Calculated properties

PBEsol on HSE06 geometries predicts that the nitrogen–tin complex (N$_{O}$–Sn$_{Hf}$) in monoclinic HfO$_2$ [P2$_1$/c, No. 14] (charge +2, spin 1/2, on the O site with 3 Hf at a mean 2.08 Å, about C1 symmetry, nucleus: Hf with 7 O at 2.03 to 2.25 Å, 3.08 Å from the atom with the most spin) has a spin density integrated over the atom's Voronoi cell of 0.012 electrons.